hydroxylated monoclinic HfO2(-111), with 2.3 terminal OH and 2.3 bridging OH per nm², surface O atom (bonded to 2 Hf, and to Ti of the adsorbate; 0.5 Å below the adsorbate-free surface's top heavy atom) beside intact adsorbed TiI4, coverage 0.76 per nm²
functional: HSE06 ΔSCF on r²SCAN+rVV10 geometries
remark: its lab check passed, but had no case like this; a bond of the surface opens
binding energy E_b of the oxygen 1s level with respect to the vacuum level of the surface without adsorbates (calibrated to one measured line): 535.97 eV
O 1s CLS relative to the substrate component: 0.77 eV